First-principles data

| crystal | symmetry | system | functional | remark | result |
|---|---|---|---|---|---|
| bare MgO(100) | - | ligand transfer O* + TiF4 → O-TiF3* + F*, which hands F to a top Mg atom (originally bonded to 5 O), 1.41 nm² cell | rev-vdW-DF2//r²SCAN+rVV10 | not checked against measurements; a higher saddle may lie on the way; the saddle may be that of another motion | intrinsic barrier from the adsorbed state 2.05 eV; saddle-point energy relative to the separated reactants 0.13 eV; transition-state energy relative to the final state, ETS − EFS 0.00 eV |
| adsorbate-free Cu(100) | - | surface Cu atom (bonded to 8 Cu, and to N of the adsorbate; 0.1 Å above the adsorbate-free surface's top heavy atom; one of 3 alike) beside intact adsorbed N2O, adsorbed at an areal density of 0.99/nm² | r²SCAN on r²SCAN+rVV10 geometries | at best metastable, as a reacted form is lower | ground-state partial charge on Cu from Bader analysis 0.22 e; Bader charge on core-ionised Cu, counting the hole's positive charge 0.69 e; range of initial-state Cu 2p3/2 core-level shifts among like atoms (max − min) 0.26 eV |
| adsorbed F2 on hydroxylated bixbyite-type In2O3(111), 3.4 bridging OH/nm² | - | coverage 0.56 per nm², reacted: split into 2 × F (on In), 1 F-F bond opened | rev-vdW-DF2//r²SCAN+rVV10 | not checked against measurements; other products may be lower | reactive adsorption energy relative to the gas-phase molecule (negative = exothermic) -3.38 eV |
| H/Si(001)-(2×1) (fully covered apart from the reacting sites) | - | band of the Si-Cl stretch of Cl bonded to Si (mixed with the motion of the slab's own bonds; rock of SiH3 bonded to Si; one mode per cell) at the reacting site after the step SiH3Cl(g) → SiH3* + Cl* (at the two atoms of one dimer (bare Si and bare Si)), cell covering 2.4 square nanometres | PBEsol | not checked against measurements; the product may have lower forms | IIR per cell (E ⊥ surface) 2.7 km/mol |
| Ti | P63/mmc, hexagonal | migration of the Be interstitial | PBEsol on r²SCAN geometries | the same calculation in r2SCAN missed its lab check | energy of the highest transition state relative to the substitutional impurity 1.85 eV |
| acid hydrolysis of the Si–N bond in the silicon nitride cluster model SiF3-N(SiH3)2 by H3O⁺ in aqueous solution | - | 1 M etchant, 6 more waters treated explicitly, associative channel | PBE0-D3(BJ)/SMD//B3LYP-D4 | this method missed its lab check; probably too high, as the hydronium must stay beside the bond | free energy of the Si–N bond-breaking transition state TS4 relative to the isolated reactants at 25 °C 23.7 kJ/mol; Gibbs free energy of the product complex relative to the separated reactants at 25 °C -4.5 kJ/mol |
| CuAu-I ordered In0.5Ga0.5As | P-4m2, tetragonal | defect pair of a Si substitutional on In and a Ga monovacancy (Si_In–V_Ga), In and Ga in alternate (001) planes (the real alloy is mostly random), charge -2, C1 symmetry, local vibrational mode: the 3rd highest of 3 | HSE06 at r²SCAN's lattice | - | harmonic wavenumber for a supercell of 64 lattice sites with single-k-point sampling 343 cm^-1 |
| bare Pd(111) | - | ordered monolayer of the thiol C6H6S (R-SH → RS* + ½ H2, R = phenyl), 3.81 molecules per nm², 2 per cell | BEEF-vdW on rev-vdW-DF2 geometries | this kind of calculation missed its lab check; r2SCAN+rVV10's magnetism here may be an artefact; such changes were mostly too negative | work function change upon coating -1.44 eV |
| diamond (C) | - | defect pair of a substitutional B impurity and a substitutional S impurity (B_C–S_C), lowest formation energy configuration for each q | r2SCAN | - | relaxation volume of the defect with charge 0 9.6 Å^3; biaxial strain coefficient of the defect formation energy ((001) plane, tensile positive), lowest value over all orientations, charge state 0 -558 meV/%; maximum dE_f/dε over defect orientations for biaxial tensile strain in the (001) plane, charge state 0 -448 meV/%; rate of change of the formation energy with uniaxial-stress tensile strain along [110], q = 0, lowest value over orientations -303 meV/%; strain sensitivity of the defect formation energy under [110] uniaxial tensile stress, signed maximum over orientations (q = 0) -218 meV/% |
| vitreous ZrO2 | - | reaction Zr-O + H2S → Zr-SH + H-O of one molecule with one Zr-O bond, with the unreacted molecule adjacent to a single typical 2.04 Å bond, target Zr 6-fold coordinated by O, leaving O 3-fold by Zr at 106° and 142° to the bond | r²SCAN+rVV10 | a learned potential made the glass; other bonds change too | d(Zr–O) between the attacked and leaving atoms 2.06 angstrom; distance from the molecule-derived S to the attacked Zr site 2.80 angstrom; distance between the S of the molecule and the transferred H 1.34 angstrom; distance between the leaving O and the transferred H 2.54 angstrom |
| β-Si3N4 (10-10) facet functionalized with NH2 at 4.5/nm² and NH at 4.5/nm² | - | F atom (bonded to W; one of 6 alike) of intact adsorbed WF6, adsorbed at an areal density of 0.76/nm² | r²SCAN ΔSCF on r²SCAN+rVV10 geometries | its lab check passed, but had no case like this; a bond of the surface opens; less sure, as electrons probably drifted into a level that the hole pulls down | F 1s binding energy (referenced to the vacuum level of the adsorbate-free surface, calibrated to one measured line) 688.87 eV |
| Fe on Ga's site with added H near the interface of Si3N4 on the polar faces of GaN | - | d = 3.2 Å into GaN, interface 1: Ga-polar GaN(0001)/Si3N4 | HISS | one site in one model; its depth differs with its charge; not checked against measurements | binding energy Eb referenced to an isolated H atom, positive for a bound state, with the defect charge unchanged at 0 2.83 eV; binding energy Eb referenced to an isolated H atom, positive for a bound state, with the defect charge unchanged at -1 0.91 eV; Eb vs. free H atom (EF = Ev + Eg/2 in GaN, > 0 if bound) 2.83 eV; binding energy relative to an isolated H atom with the Fermi level at the conduction band minimum of GaN (positive = bound) 1.30 eV |
| zinc-blende InP | F-43m | interstitial Ni, in the lowest form on its migration path | r2SCAN | this method missed its lab check | lowest principal elastic dipole moment at charge 0 (positive sign: defect expands the lattice) 0.0 eV; second-largest principal component of the elastic dipole tensor for charge state 0 (positive if the defect expands the lattice) 0.0 eV; largest principal value of the elastic dipole tensor in charge state 0 (positive for lattice expansion) 4.8 eV |
| 2H-MoSe2 | P63/mmc | Te on Se's site, with the pure elements as reservoirs | r²SCAN+rVV10 with HSE06 band edges | not checked against measurements | defect formation energy E^f for a mid-gap Fermi level 0.78 eV; defect charge state q (EF at midgap) 0.00 e |
| interstitial H near the interface of Al2O3 on cation-terminated In0.5Ga0.5As(001) | - | 0.1 Å into the amorphous Al2O3 from interface 1, the upper cation-terminated (001) face of In0.5Ga0.5As against Al2O3, bonded to 1 O at charge +1, bonded to 1 O at charge -1 | TASK | one site in one model; the H stays a proton, with its electrons on the stack's own atoms; its depth differs with its charge; the same calculation in HSE06 missed its lab check | spacing of the (q/q−1) and (q+1/q) charge transition levels, U_eff = ε(q/q−1) − ε(q+1/q), at q = 0 -0.28 eV |
| amorphous InGaO_x (In/Ga = 2/1) | - | In atom (bonded to 5 O; 3.70 Å from the defect) at interstitial H (charge -1; as a hydroxyl; nearest metals Ga at 2.5 Å, In at 2.6 Å, In at 2.7 Å, Ga at 2.8 Å and In at 3.5 Å) | HSE06 on r²SCAN geometries | such values missed their lab check, which had only other elements; a learned potential made the glass; it may ionize in a larger cell; metals trap two of the electrons, and in HSE06 such forms are almost never as stable as charge +1 | ¹¹⁵In nuclear quadrupole coupling constant (C_Q) -384 MHz |
| the aqueous reaction HCl + Sn(OH)(OSnOH) → SnCl(OH) + Sn(OH)2 | - | undissociated molecules at 1 mol/L in pure water, no explicit solvent | DLPNO-CCSD(T)/CBS//B3LYP-D4 plus ωB97M-V/SMD solvation | checked against only a few measurements | reaction free energy at 25 °C -72.2 kJ/mol |
| amorphous indium gallium zinc oxide with an atomic ratio of In:Ga:Zn = 1:3:6 | - | O atom (bonded to 1 In and 2 Zn; to 1 In, 1 Ga and 2 Zn without the defect; 3.18 Å from the defect) at interstitial H (charge -1; as H on metal; nearest metals Zn at 1.6 Å, Zn at 1.8 Å, Zn at 2.6 Å, Ga at 2.9 Å and Ga at 3.4 Å) | HSE06 on r²SCAN geometries | such values missed their lab check; a learned potential made the glass; usually not the lowest form at this charge; includes a lasting rearrangement of the glass | electric quadrupole coupling constant C_Q of the O-17 nucleus -2.96 MHz |
| adsorbate-free Al(111) | - | band of the Al-Mo stretch of Mo bonded to four Al and four Cl (mixed with the motion of the slab's own bonds; Al-Cl stretch of Cl bonded to Al and Mo; one mode per cell) at the reacting site after the step MoCl5 → MoCl4* + Cl*, cell covering 1.1 square nanometres | PBEsol | not checked against measurements; the product may have lower forms | IIR per cell (E ⊥ surface) 0.1 km/mol |
| adsorbate-free Ru(0001) | - | band of the Al-C stretch of CH3 bonded to Al (one mode per cell) at the reacting site after the step AlMe2(OiPr) → AlMe(OiPr)* + Me*, cell covering 1.0 square nanometres | PBEsol | the product may have lower forms | average length of the stretching bonds 1.962 angstrom |
| one O2 molecule on a freestanding defect-free InSe single layer | - | - | r²SCAN+rVV10 | r2SCAN+rVV10 missed its lab check on the few such cases measured; the gas bonds to the opening on its way, and may stay there; the molecule can also react with the sheet | permeation TS energy (gas-phase reference) 2.77 eV; Ea for membrane permeation (from the physisorbed state) 2.86 eV |
| clean diamond(001)-2×1 | - | neutral N atom on C's site, cell cross-section 1.01 nm² parallel to the surface | r²SCAN+rVV10 | a carrier lies partly on the slab's underside; a structure isn't fully relaxed; includes a rearrangement of the surface; its electronic state is in doubt; the reference's carrier lies at the surface, so it depends on that one's depth | d̄(N–host), third layer, under-row site 1.47 angstrom |
| amorphous indium gallium zinc oxide with an atomic ratio of In:Ga:Zn = 4:1:1 | - | O atom (bonded to 1 In and 2 Zn; 3.02 Å from the defect) at interstitial H (charge +1; as a hydroxyl; nearest metals Ga at 2.3 Å, Ga at 2.6 Å, In at 2.7 Å, Zn at 3.2 Å and In at 3.2 Å) | HSE06 on r²SCAN geometries | such values missed their lab check; a learned potential made the glass | electric quadrupole coupling constant C_Q of the O-17 nucleus 5.33 MHz |
| reaction Cu(Me-amd)* → Cu* + Me-amd* on Al-terminated θ-CuAl2(001) precovered with 15.7 Al per nm² | - | 1.46 nm² cell, Me-amd: N,N'-dimethylacetamidinate | rev-vdW-DF2 | this method missed its lab check on clean surfaces' barriers; the surface itself rearranges; an adsorbed state may be short-lived | intrinsic activation energy of the surface step, from the adsorbed reactant 0.42 eV |